Calculations on ZnAg2TiS4 (space group I-4, tetragonal) with r2SCAN (remark: without LO-TO splitting) yield a highest zone-center phonon frequency of 403 cm-1.